At the HSE06 on r2SCAN geometries level, an O atom (bonded to 3 In and 1 Ga; 3.65 Å from the defect) at an O vacancy with one H 3.7 Å away (charge -1; as H on metal; the missing O was bonded to 4 In; the metals nearest to the vacant site are Ga at 1.7 Å, In at 1.7 Å, In at 1.8 Å, In at 3.2 Å and Zn at 3.6 Å) in amorphous In-Ga-Zn oxide (In:Ga:Zn = 4:1:1) (remark: such values missed their lab check; a learned potential made the glass; it may ionize in a larger cell; metals trap two of the electrons, and in HSE06 such forms are almost never as stable as charge +1) shows a quadrupole coupling C_Q of ¹⁷O of 2.63 MHz.
According to r2SCAN meta-GGA, an O atom (bonded to 3 Ga at 1.85 to 1.93 Å) (the lower in coupling of 2 such) in amorphous In-Ga oxide (In:Ga = 1:5) (defect-free, quenched sample 8) (remark: such values missed their lab check; a learned potential made the glass) has a quadrupole coupling C_Q of ¹⁷O of 5.27 MHz and a field-gradient asymmetry η of 0.17.
At the r2SCAN meta-GGA level, an O atom (bonded to 1 In and 2 Ga; 3.39 Å from the defect) at interstitial H (charge -1; as H on metal; nearest metals In at 1.7 Å, Ga at 2.5 Å, Ga at 3.1 Å, Ga at 3.1 Å and In at 3.2 Å) in amorphous In-Ga-Zn oxide (In:Ga:Zn = 1:2:1) (remark: such values missed their lab check; a learned potential made the glass; usually not the lowest form at this charge) shows a quadrupole coupling C_Q of ¹⁷O of 5.78 MHz and a field-gradient asymmetry η of 0.07.
At the LAK on r2SCAN geometries level, an O atom (bonded to 1 In and 2 Ga; 3.24 Å from the defect) at an O vacancy (charge 0; the missing O was bonded to 2 Ga and 1 Zn; nearest metals Ga at 1.5 Å, Ga at 1.6 Å, Zn at 2.2 Å, Zn at 3.6 Å and Zn at 3.6 Å) in amorphous In-Ga-Zn oxide (In:Ga:Zn = 1:4:1) (remark: such values missed their lab check; a learned potential made the glass) shows a quadrupole coupling C_Q of ¹⁷O of 5.39 MHz.